{"formula": "Sn2SBr2", "sg": "R-3m, #166", "xc": "DFT-HSE06", "calculated E_gap [eV]": 1.25}
{"formula": "WCo2Ni", "sg": "P4/mmm, #123", "case": "+2.4% uniaxial strain along [001]", "xc": "r2SCAN+rVV10", "calculated E_gap [eV]": 0.00}